| Compound | Symmetry | Case | Method | Remark | Result |
|---|---|---|---|---|---|
| non-crystalline Ga-Zn oxide of metal composition Ga:Zn = 1:1 | - | metal with a share of the trapped electrons at an O vacancy holding one H (charge -1; with two electrons trapped on metals) | LAK ΔSCF on r2SCAN geometries | not checked against measurements; a learned potential made the glass; some sites may ionize in a larger cell; some sites aren't minima in HSE06; some sites include a lasting rearrangement of the glass | 1-sigma scatter of the Zn 2p core-electron binding energy shift (ΔCEBE) across 23 sites where the atom concerned is zinc 0.35 eV |
| amorphous phase of In-Ga-Zn-O with 4:1:1 cation stoichiometry | - | Ga atom (neighbours O at 1.84, 1.85 and 1.87 Å; H at 1.59 Å; nearest metal Ga at 3.27 Å; 1.59 Å from the defect) at an O vacancy holding one H (charge +1; as H on metal; the missing O was bonded to 2 In and 1 Ga; nearest metals Ga at 1.7 Å, In at 2.4 Å, In at 2.6 Å, In at 3.3 Å and In at 3.6 Å) | r2SCAN ΔSCF | not checked against measurements; a learned potential made the glass; without the cell's charged background, about 0.2 eV higher per unit of positive charge | Ga 2p XPS binding energy shift vs. the mean over Ga atoms in the defect-free film 0.09 eV |
| solid La(C11H21Si2)3 (C11H21Si2 has SMILES C[Si](C)(C)c1cc[c-]([Si](C)(C)C)c1) | - | molecular solid, P21/c, 4 f.u. per primitive cell, assumed isostructural with the yttrium analogue | rev-vdW-DF2 | - | mean r(La–C) 2.843 Å; minimum intermolecular C–H distance 2.69 Å; shortest intermolecular H···H distance 2.24 Å; shortest intermolecular C···C distance 3.47 Å |
| non-crystalline In-Zn oxide of metal composition In:Zn = 2:1 | - | O atom (bonded to 4 In; 3.50 Å from the defect) at interstitial H (charge +1; as a hydroxyl; nearest metals Zn at 2.5 Å, In at 2.6 Å, In at 2.6 Å, Zn at 2.7 Å and In at 2.8 Å) | HSE06 on r2SCAN geometries | such values missed their lab check; a learned potential made the glass; the sign means little, as η is near 1 | C_Q (e²qQ/h) of ¹⁷O -1.66 MHz |
| Si-Ge bond breaking by F⁻(aq) in SiGe modeled as a SiF3-Ge(SiH3)3 cluster | - | explicit solvation by 3 further H2O, 1 mol dm⁻³ etchant, by an associative mechanism | ωB97M-V/C-PCM//B3LYP-D4 | this method missed its lab check | Gibbs energy change from the separated reactants to the first intermediate (adduct) at 25 °C -26.9 kJ mol⁻¹; ΔG‡(TS2) with respect to the separated reactants for Si–O bond formation at 25 °C -16.3 kJ mol⁻¹; ΔG of the second intermediate vs. separated reactants (adduct, 25 °C) -22.1 kJ mol⁻¹; Gibbs free energy of TS3 (Si-Ge bond cleavage) relative to the separated reactants at 25 °C -7.9 kJ mol⁻¹; Gibbs energy at 25 °C of the third reaction intermediate (bond broken, new group bonded to the center) minus that of the separated reactants -21.8 kJ mol⁻¹; ΔG(INT4) vs. separated reactants, bond cleaved and new group bound to the center, 25 °C -14.9 kJ mol⁻¹ |
| aqueous cleavage of the Si-O bond of Si-OH at a corner of the cage Si4O6, whose other corners bear H (a cluster model of SiO2) by water (helped by H3PO4) | - | explicit solvation by 3 further H2O, 1 mol dm⁻³ etchant, by an associative mechanism | ωB97M-V/SMD//B3LYP-D4 | this method missed its lab check; a structure keeps a stray imaginary mode | gas-phase electronic contribution to the activation free energy at 25 °C -56.7 kJ mol⁻¹; continuum solvation component of the Gibbs free energy barrier at 25 °C 48.0 kJ mol⁻¹; ΔZPVE term in ΔG‡ (25 °C) 9.8 kJ mol⁻¹; ΔH_therm contribution to ΔG‡(25 °C) -1.1 kJ mol⁻¹; entropic component of the activation free energy (−TΔS, 25 °C) 58.9 kJ mol⁻¹ |
| wurtzite ZnO | P63mc | Ag on Zn's site next to Na on Zn's site, charge 0, spin 1, about Cs symmetry, nucleus: Na with 4 O at 2.17 to 2.24 Å, part of the defect, 3.2 Å from the atom with the most spin | PBEsol on HSE06 geometries | - | ²³Na quadrupolar coupling constant CQ 1.36 MHz; local spin population from Voronoi analysis 0.002 electrons |
| bare Mo(110) | - | band of the antisymmetric deformation of CH3 bonded to three Mo (the higher in wavenumber of 2 such; one mode per cell) at the reacting site after the step InMe3 → InMe2* + Me*, 1.1 nm² cell | r2SCAN+rVV10 | not checked against measurements; the product may have lower forms | IR intensity per cell from the dynamic dipole normal to the surface 0.3 km/mol |
| copper dialuminide | I4/mcm, no. 140 | free-standing (100) slab, 1.1 nm thick,, 11-layer slab, Al-terminated on both sides, outermost Al–Al interlayer spacing 1.09 Å before relaxation, ordered O adlayer on the top surface at 3.5 atoms/nm², transport along [001] at 300 K | RPBE on rescaled r2SCAN geometries | not checked against measurements; partly reconstructed from the ideal cut | Sharvin conductance per width GSh/W at a Fermi-level offset of -0.2 eV 7.82 G₀/nm; Sharvin conductance per width GSh/W at a Fermi-level offset of -0.1 eV 7.67 G₀/nm; Sharvin conductance per width GSh/W at a Fermi-level offset of +0.1 eV 7.26 G₀/nm; Sharvin conductance per width GSh/W at a Fermi-level offset of +0.2 eV 7.80 G₀/nm |
| interstitial hydrogen close to the interface between HfO2 and GaN(0001) | - | depth 0.1 Å in GaN from interface 2 (N-polar (000-1) GaN/HfO2), q = +1: bonded to 1 N, q = -1: bonded to 2 Hf | HSE | one site in one model; this method missed its lab check | ε(+1/-1) − E_VBM, GaN 2.91 eV; (+1/-1) charge transition level below the CBM of GaN 0.30 eV; thermodynamic transition level ε(+1/-1) relative to the valence band maximum of amorphous HfO2 3.60 eV; Ec − E(+1/-1), amorphous HfO2 1.95 eV |
| (100) LiF | - | top Li atom (originally bonded to 5 F) carrying 1 acnac (the surface has 1 F fewer; acnac = 4-iminopent-2-en-2-olate), 1.18 nm² slab cell | r2SCAN+rVV10 | - | atomic charge of Li from Bader analysis 0.91 e; total net charge on the ligands (Bader) -0.91 e; displacement of the Li atom away from the surface 0.46 Å; minimum Li-surface bond length 2.03 Å; remaining back-bond count of the Li atom to the surface 4 |
| Ti2CN | I4_1/amd, no. 141 | point defect Zn_i, alloy with an ordered atomic arrangement | optB86b-vdW on r2SCAN geometries | not checked against measurements | dissolution energy of Zn, referenced to bulk Zn 7.97 eV |